Computed values

Compound; Symmetry; Case; Theory; Remark; Result
baddeleyite-type hafnium oxide; -; complex of a vacancy on the O sublattice and F incorporated on the O sublattice, in its lowest form at each charge; DD-r²SCAN; "the supercell may bias an open shell's anisotropy; not checked against measurements"; "dE_f/dε for biaxial strain in the (001) plane, tension positive, q = 0 -15 meV/%; formation energy change per unit tensile strain under [100] uniaxial stress, defect charge 0 -2 meV/%"
monoclinic zirconia; -; Si incorporated on the Zr sublattice, in its lowest form at each charge; hybrid DFT (HSE06); "the supercell may bias an open shell's anisotropy; not checked against measurements"; "rate of change of the formation energy with equibiaxial tensile strain in (001), charge -1, Fermi level at the top of the valence band -46 meV/%; strain derivative of the defect formation energy under uniaxial tension along [100], charge state -1, Fermi level at the VBM -69 meV/%"
IGZO; #10; Tc incorporated on the Ga sublattice, with its cations ordered, in its lowest form at each charge; DFT (r2SCAN); "the supercell may bias an open shell's anisotropy; not checked against measurements"; "rate of change of the formation energy with equibiaxial tensile strain in (001), charge +1, Fermi level at the top of the valence band 9 meV/%; strain derivative of the defect formation energy under uniaxial tension along [100], charge state +1, Fermi level at the VBM 38 meV/%"
alpha-quartz silica; -; interstitial Cu, in its lowest form at each charge; DFT (r2SCAN); "the supercell may bias an open shell's anisotropy; not checked against measurements"; "rate of change of the formation energy with equibiaxial tensile strain in (001), charge +2, Fermi level at the top of the valence band -21 meV/%; lowest slope of formation energy vs. tensile strain among defect orientations, uniaxial stress along [100], charge +2, Fermi level at the valence band maximum -28 meV/%; max. dE_f/dε over orientations (uniaxial stress ∥ [100], tensile ε > 0, q = +2, EF = E_VBM) 24 meV/%"
θ-Al2O3; C2/m; Si on Al's site next to a vacancy of O, in its lowest form at each charge; hybrid DFT (HSE06); "the supercell may bias an open shell's anisotropy; not checked against measurements"; "dE_f/dε for biaxial strain in the (001) plane, tension positive, q = 0 68 meV/%; formation energy change per unit tensile strain under [100] uniaxial stress, defect charge 0 -37 meV/%"